{"formula": "orthorhombic intermetallic Au2Ag", "sg": "Pnma", "case": "neutral antisite Ag on the Au sublattice (site 2 of 2), 24-site supercell", "xc": "r2SCAN+SOC", "electronic density of states near the Fermi level (within about 0.4 eV) [states/eV per atom]": 0.258}
{"formula": "(100) monoclinic intermetallic Fe4Pt2Pd3 surface", "sg": "C2/m", "case": "d_slab = 16.0 Å", "xc": "DFT (PBEsol)", "theoretical Eg [eV]": 0.0}